## aqueous-phase [IrCl(H2O)5]2+, octahedral, spin multiplicity 1
ωB97M-V/SMD//B3LYP-D4 with no outer waters results
remark: a structure keeps a stray imaginary mode
partial charge on Ir from IAO population analysis: 1.29 e
intrinsic atomic orbital (IAO) partial charge of the Cl ligand: -0.53 e
mean IAO charge of the aqua ligands: 0.25 e
net atomic charge of the most positive H from IAO population analysis: 0.456 e

## amorphous Ta2O5 with 4.7 OH/nm², reaction O-H* + MoO2Cl2 → O-MoO2Cl* + HCl at a full inhibitor layer of butanethiol (bound by BuSH + OH* → C4H9S* + H2O; 3.1 per nm²), 1.27 nm² surface unit cell
r2SCAN+rVV10 results
remark: one patch of a glass that a learned potential made; the slab has a lower form
Bader partial charge on the reacting O atom in the transition-state structure: -1.19 e
Bader partial charge on the reacting H atom in the transition-state structure: 0.51 e
Bader partial charge on the reacting Mo atom in the transition-state structure: 2.57 e
Bader partial charge on the reacting Cl atom in the transition-state structure: -0.57 e

## the reaction CH2CCHC* → CH2CCC* + H* on Ni/Si-terminated NiSi(111)
harmonic transition-state theory on RPBE//rev-vdW-DF2 results
log10 of the forward rate constant in s⁻¹ at 200 °C: -2.8
log10 of the forward rate constant in s⁻¹ at 300 °C: 0.1
log10 of the forward rate constant in s⁻¹ at 400 °C: 2.1
log10 kb (s⁻¹ per site, unit coverages) at 300 °C: -1.4

## wurtzite Zn0.67Mg0.33O with Li on 4.17% of the cation sites and compensating vacancies on 2.08% of the O sites, stress-free, one quasi-random Zn30Mg16Li2O47 cell
r2SCAN+rVV10 results
average effective coordination number of Zn: 3.9
average bond distance of Zn to its bonded neighbors: 1.963 angstrom
average effective coordination number of Mg: 4.0
average bond distance of Mg to its bonded neighbors: 1.962 angstrom
average effective coordination number of Li: 3.4
average bond distance of Li to its bonded neighbors: 1.933 angstrom